Calculated properties

Calculations on an O vacancy near the interface of SiO₂ on Si₀.₅Ge₀.₅(001) strained to Si (0.9 Å into the Si0.5Ge0.5 from interface 1, total charge 0, reaction: Si-Si + H2 → Si-H + H-Si) with r²SCAN+rVV10 (remark: one path at one site in one model; not checked against measurements) yield a reverse barrier of 2.03 eV.

Calculations on a near-interface C dangling bond with three Si neighbours in SiO₂ on the polar 4H-SiC surfaces (0.8 Å into the 4H-SiC from interface 2, the C face, (000-1), of 4H-SiC against SiO2, total charge 0, reaction: C• + H2 → C-H + H) with LC-ωPBE (remark: one path at one site in one model; the products have a lower arrangement; the same calculation in HSE06 missed its lab check) yield a reverse barrier of 0.28 eV and a reaction energy (final less initial state) of -0.08 eV.

Calculations on the etch step (*O)SiF3 + HF(g) + H2O(g) → *OH + H2O(g) + SiF4(g) (HF breaking the last Si-O back bond, with H2O as the proton's relay; once the site has reacted with 2 HF) on amorphous SiO₂ surface with 1.4 free OH/nm² (scission of the 1.59 Å bond at the Si with starting bonds Si-F 1.56, 1.57, 1.58 Å and Si-O 1.59 Å, in-plane cell area 1.45 nm²) with HSE06-D3(BJ)//r²SCAN+rVV10 with a ωB97M-V cluster correction (remark: r2SCAN+rVV10 missed its lab check on barriers; a higher saddle may lie on the way; one patch of a glass that a learned potential made; one site of one small amorphous model; the saddle covers only a later part of the step; the saddle covers only part of the step; the surface is metastable, as it has a lower form) yield a reverse barrier (from the adsorbed products) of 0.53 eV.

With HSE06-D3(BJ)//r²SCAN+rVV10, we obtain for the etch step (*N)2SiF2 + H(g) → (*N)SiF2• + *NH (H• breaking the Si-N back bond, from the N side; once the site has reacted with 1 HF; the site also has a dative bond to *NH2) on β-Si3N4(0001) with 6.0 NH2 and 6.0 NH per nm² (1.50 nm² cell) (remark: this method missed its lab check on barriers; its electronic state is in doubt; semilocal DFT tends to lower or remove radicals' barriers) a reverse barrier of 0.51 eV.

Calculations on the etch step Cl2(g) → Cl (near the surface, with no covalent bond to it) + Cl (on a further Si), with none of the surface's bonds parted (the first reaction of Cl2 near the Si-Ge back bond of (*Ge)SiCl3; once the site has reacted with 2 Cl2; Ge in place of two of the site's Si neighbours) on Si(100)-(2×1) surface with every surface dimer terminated by one Cl per atom (periodic surface cell, 1.18 nm² in area) with rev-vdW-DF2//r²SCAN+rVV10 (remark: r2SCAN+rVV10 missed its lab check on barriers; a higher saddle may lie on the way; another bond may react more easily; includes the strain of a crowded layer; the product is barely a minimum) yield a reverse barrier of -0.03 eV.

Calculations on a Ga dangling bond with two As and one O back-bond near the Al₂O₃/cation-terminated In₀.₅Ga₀.₅As(001) interface (0.5 Å into the In0.5Ga0.5As from interface 1, the upper cation-terminated (001) face of In0.5Ga0.5As against Al2O3, total charge +1, reaction: Ga-H → bare Ga + H in a nearby bond) with r2SCAN meta-GGA (remark: one path at one site in one model; the bonds that change differ from those named; a higher saddle may be missing; not checked against measurements) yield a reverse barrier of 0.95 eV.

Calculations on the etch step *Ga + *NH2 + HF(g) → *Ga-F + NH3(g) (HF turning NH2 into NH3) on GaN(0001) with NH₂ (θ = 0.75) and NH₃ (θ = 0.25) coadsorbed on separate surface Ga atoms (periodic surface cell, 1.05 nm² in area) with HSE06-D3(BJ)//r²SCAN+rVV10 (remark: not checked against measurements; a barrierless path may exist; a higher saddle may lie on the way; the polar slab has an unscreened field; the saddle covers only a later part of the step; the saddle covers only part of the step) yield a reverse barrier (from the adsorbed products) of 0.26 eV.

Calculations on near-interface regular Zn–O bond, a-HfO₂ on a-InGa₃Zn₂O₈ (0.3 Å into the amorphous HfO2 from interface 1, total charge 0, reaction: Zn-O + H2 → Zn-H + H-O) with r²SCAN+rVV10 (remark: one path at one site in one model; the bonds that change differ from those named; the end differs between HSE06 and r2SCAN; not checked against measurements) yield a reverse barrier of 0.19 eV and a reaction energy (final less initial state) of -0.13 eV.

Calculations on regular O atom near the a-HfO₂/a-In₃GaZn₂O₈ interface (5.5 Å into the amorphous HfO2 from interface 1, total charge +1, reaction: O-H → H on another O, sought towards the channel's middle) with HSE06 hybrid DFT (remark: one path at one site in one model; the products have a lower arrangement; not checked against measurements) yield a reverse barrier of 0.19 eV and a reaction energy (final less initial state) of 0.13 eV.

With r²SCAN+rVV10, we obtain for the reaction CH3* + H* → CH4(g) (recombinative desorption) at two neighbouring atoms of a step's edge (Si-CH3 and Si-H) on otherwise H-covered 4H-SiC(000-1) with bilayer steps (2.62 nm² cell) (remark: this method missed its lab check on barriers; a spin crossing wasn't calculated; a state with two lone dangling bonds may have a lower, spin-polarized form; a structure isn't fully relaxed; its electronic state is in doubt) a reverse barrier (from the adsorbed products) of 0.93 eV.

Calculations on an O vacancy near the interface of amorphous Al2O3 on amorphous InGaZnO4 (1.2 Å into the amorphous Al2O3 from interface 1, total charge +1, reaction: H in the O vacancy → the vacancy + H on a nearby anion) with HSE06 hybrid DFT (remark: one path at one site in one model; the products have a lower arrangement; not checked against measurements) yield a reverse barrier of 0.94 eV.

With RPBE//r²SCAN+rVV10, we obtain for the reaction GeH3* + H* → GeH2* + H2(g) (elimination from an adsorbed fragment; the group's H leaves with the other site's H) at the two atoms of one dimer (Ge-GeH3 and Ge-H) on otherwise H-passivated Ge(001)-2×1 surface (slab model with a 2.56 nm² lateral cell) (remark: not checked against measurements; a lower path may exist; may be too high, as the path was followed without spin; the path's product lies well above the lowest) a reverse barrier (from the adsorbed products) of 0.26 eV.

Calculations on an O vacancy near the interface of amorphous Al2O3 on β-Ga2O3(-201) (1.4 Å into the amorphous Al2O3 from interface 1, total charge +1, reaction: H in the O vacancy → the vacancy + H on a nearby anion) with HSE06 hybrid DFT (remark: one path at one site in one model; the products have a lower arrangement; not checked against measurements) yield a reverse barrier of 0.95 eV and a reaction energy (final less initial state) of 1.88 eV.

Calculations on near-interface regular Zn–O bond, a-Al₂O₃ on a-In₃GaZn₂O₈ (0.6 Å into the amorphous In3GaZn2O8 from interface 2, total charge 0, reaction: Zn-O + H2 → Zn-H + H-O) with RPBE (remark: one path at one site in one model; may include a change elsewhere in the stack; not checked against measurements) yield a reverse barrier of 0.98 eV.

With RPBE, we obtain for vacant O site near the boundary between non-crystalline HfO₂ and non-crystalline SiO₂ (5.4 Å into the amorphous SiO2 from interface 1, total charge 0, reaction: Si-Si + H2 → Si-H + H-Si) (remark: one path at one site in one model; the products have a lower arrangement; not checked against measurements) a reverse barrier of 1.97 eV and a reaction energy (final less initial state) of 1.57 eV.

Calculations on a Si dangling bond (backed by two Ge and one O) near the interface of HfO2/SiO2 on Si0.75Ge0.25(001) strained to Si (0.4 Å into the Si0.75Ge0.25 from interface 4, the lower (001) face of Si0.75Ge0.25 against SiO2, total charge 0, reaction: among the atoms of Si-Cl + H2O, a step that breaks Si-Cl and forms Si-O, Hf-Cl and Cl-H) with r²SCAN+rVV10 (remark: one path at one site in one model; a more direct path may be much lower; not checked against measurements) yield a reverse barrier of 1.38 eV.